* amorphous Si3N4 with 4.3 NH2 and 4.3 NH per nm², reaction N-H* + HfCl4 → N-HfCl3* + HCl at a full inhibitor layer of hexafluoroacetylacetone (enol) (bound by Hhfac + NH2* → C5HO2F6* + NH3; 1.7 per nm²), 1.16 nm² cell: r²SCAN+rVV10 (remark: one patch of a glass that a learned potential made; the slab has a lower form) Bader charge of the reacting N atom at the transition state -1.77 e, Bader charge of the reacting H atom at the transition state 0.36 e, Bader charge of the reacting Hf atom at the transition state 2.51 e, Bader charge of the reacting Cl atom at the transition state -0.44 e